DFT results

At the r2SCAN with HSE06 band edges level, a dysprosium substitutional on vanadium in V$_2$O$_3$(SeO$_4$)$_2$ (space group C2/c) (remark: 4f levels left out) shows a transition level above valence band (+2/+1) of 0.34 eV and a transition level below conduction band (+2/+1) of 3.40 eV.
At the r2SCAN with HSE06 band edges level, a tungsten substitutional on tantalum in wolframite-type ScTaO$_4$ shows a transition level above valence band (-2/-3) of 5.13 eV and a transition level below conduction band (-2/-3) of 0.67 eV.
According to r2SCAN with HSE06 band edges, a barium antisite on the zirconium site in Ruddlesden-Popper Ba$_2$ZrO$_4$ (remark: further charges may be stable) has a transition level above valence band (0/-2) of 1.64 eV and a transition level below conduction band (0/-2) of 2.96 eV.
According to DD-RSH-CAM, an antimony antisite on the indium site in ordered In$_{0.5}$Al$_{0.5}$Sb (space group R3m) has a transition level above valence band (+1/0) of 0.74 eV and a transition level below conduction band (+1/0) of 0.49 eV.
According to HSE06, a bismuth vacancy in AgBiS$_2$ (space group R$\bar{3}$m) has a transition level above valence band (+1/-3) of 0.32 eV and a transition level below conduction band (+1/-3) of 0.79 eV.
According to DD-RSH-CAM, a tellurium vacancy in altaite (PbTe) (remark: further charges may be stable) has a transition level above valence band (+2/0) of 0.60 eV and a transition level below conduction band (+2/0) of 0.33 eV.
According to HSE06, a germanium substitutional on phosphorus in AlSiP (space group P3m1) (site 1c at 2/3 1/3 0.42) has a transition level above valence band (0/-1) of 0.40 eV and a transition level below conduction band (0/-1) of 1.26 eV.
At the r2SCAN level, a complex of an oxygen vacancy and a silicon substitutional on aluminum in theta-Al$_2$O$_3$ (remark: Si_Al–v_O(+3) is lower with its parts further apart) shows a transition level above valence band (+3/+1) of 1.61 eV.
According to HSE06, a neodymium substitutional on copper in CuGa$_2$AsTe$_2$ (space group I$\bar{4}$m2) (remark: further charges may be stable; 4f levels left out) has a transition level above valence band (+2/0) of 0.63 eV and a transition level below conduction band (+2/0) of 0.31 eV.
According to r2SCAN with HSE06 band edges, a nickel substitutional on indium in ordered In$_{0.25}$Al$_{0.75}$P (space group P$\bar{4}$3m) has a transition level above valence band (0/-1) of 1.10 eV, a transition level below conduction band (0/-1) of 1.31 eV, a transition level above valence band (-1/-2) of 2.07 eV and a transition level below conduction band (-1/-2) of 0.34 eV.
According to HSE06, a bromine substitutional on selenium in Tl$_3$VSe$_4$ (space group I$\bar{4}$3m) (remark: further charges may be stable) has a transition level above valence band (0/-1) of 1.26 eV and a transition level below conduction band (0/-1) of 1.05 eV.
According to r2SCAN with HSE06 band edges, Nb on Hf's site in NaHf2(AsO4)3 (space group R-3c) has a transition level above valence band (+1/-1) of 3.80 eV, a transition level below conduction band (+1/-1) of 2.39 eV, a transition level above valence band (-1/-3) of 4.53 eV and a transition level below conduction band (-1/-3) of 1.66 eV.
As measured, Ge (diamond, Fd-3m) has a defect level below the conduction band of 0.014 eV (for As, donor) and a defect level below the conduction band of 0.013 eV (for As, donor). At the r2SCAN with HSE06 band edges level, substitutional arsenic in type-II clathrate Ge (space group Fd$\bar{3}$m) (site 8a at 0.12 0.12 0.12) (remark: further charges may be stable) shows a transition level above valence band (+1/0) of 1.40 eV and a transition level below conduction band (+1/0) of 0.02 eV.
According to r2SCAN with HSE06 band edges, copper at an interstitial site in rutile MgF$_2$ (remark: further charges may be stable) has a transition level above valence band (+3/+2) of 0.35 eV, a transition level above valence band (+1/-1) of 7.76 eV and a transition level below conduction band (+1/-1) of 1.71 eV.
At the r2SCAN with HSE06 band edges level, a fluorine substitutional on oxygen in lithium niobite (LiNbO$_2$) (remark: further charges may be stable) shows a transition level above valence band (+1/0) of 1.45 eV, a transition level below conduction band (+1/0) of 0.95 eV and a transition level below conduction band (0/-1) of 0.76 eV.
According to HSE06, an antimony vacancy in Sb$_2$Te$_2$S (space group R$\bar{3}$m) has a transition level above valence band (0/-1) of 0.00 eV, a transition level below conduction band (0/-1) of 0.46 eV, a transition level above valence band (-1/-2) of 0.00 eV, a transition level below conduction band (-1/-2) of 0.46 eV, a transition level above valence band (-2/-3) of 0.00 eV and a transition level below conduction band (-2/-3) of 0.46 eV.
According to HSE06, a fluorine interstitial in Ca$_2$BiF (space group P2$_1$/c) has a transition level above valence band (+1/-1) of 0.46 eV and a transition level below conduction band (+1/-1) of 1.10 eV.
At the HSE06 level, copper at an interstitial site in glassy lanthanum-aluminum-oxygen (20 at.% La, 20 at.% Al and 60 at.% O) (mean over sites) (remark: this method failed its lab check; a learned potential made the glass) shows a transition level above valence band (+3/+2) of 0.62 eV.
At the r2SCAN with HSE06 band edges level, tungsten at an interstitial site in Si$_2$(CN$_2$)N$_2$ (space group Aea2) (remark: further charges may be stable) shows a transition level above valence band (+3/+2) of 0.42 eV.
According to r2SCAN with HSE06 band edges, a tungsten substitutional on tantalum in Ba$_2$YTaO$_6$ (space group Fm$\bar{3}$m) (remark: further charges may be stable; The perfect crystal gains by a distortion that a defect or a carrier set off in another calculation, so it is probably unstable at 0 K, and these numbers are for the undistorted form) has a transition level above valence band (+1/0) of 3.99 eV, a transition level below conduction band (+1/0) of 0.97 eV, a transition level above valence band (0/-1) of 4.33 eV, a transition level below conduction band (0/-1) of 0.63 eV, a transition level above valence band (-1/-2) of 4.74 eV and a transition level below conduction band (-1/-2) of 0.22 eV.
At the DD-RSH-CAM level, a sulfur vacancy in Bi$_2$Se$_2$S (space group R3m) (remark: further charges may be stable) shows a transition level above valence band (+2/0) of 0.98 eV and a transition level below conduction band (+2/0) of 0.05 eV.
At the DD-RSH-CAM level, a selenium vacancy in Cu$_2$CdSiTe$_2$Se$_2$ (space group Fmm2) shows a transition level above valence band (+2/0) of 0.10 eV and a transition level below conduction band (+2/0) of 1.36 eV.
According to r2SCAN with HSE06 band edges, an antimony antisite on the barium site in BaSbO$_2$Cl (space group Cmcm) (remark: further charges may be stable) has a transition level above valence band (+1/-1) of 2.89 eV and a transition level below conduction band (+1/-1) of 1.09 eV.
At the DD-RSH-CAM level, a fluorine substitutional on selenium in Cu$_2$HgSiSe$_3$S (space group Cm) (site 2a at 0.64 0 0.21) shows a transition level above valence band (+1/-1) of 1.23 eV and a transition level below conduction band (+1/-1) of 0.21 eV.